{"formula": "inverse perovskite Sc₃InN", "case": "pair: In Sc", "xc": "a learned potential", "lowest energy to swap two atoms with a machine-learned force field (MLFF-optimized cells, not reoptimized by DFT) [eV]": 5.29, "E(lowest other ordering) − E(crystal) from an ML potential (ML-relaxed cells without DFT relaxation, smallest cells only unless clearly negative in another) [meV atom⁻¹]": 668}
{"formula": "stannite Cu₂HgSiTe₄", "sg": "#121", "case": "pair: Cu Hg", "xc": "a learned potential", "lowest energy to swap two atoms with a machine-learned force field (MLFF-optimized cells, not reoptimized by DFT) [eV]": 0.35, "E(lowest other ordering) − E(crystal) from an ML potential (ML-relaxed cells without DFT relaxation, smallest cells only unless clearly negative in another) [meV atom⁻¹]": 16}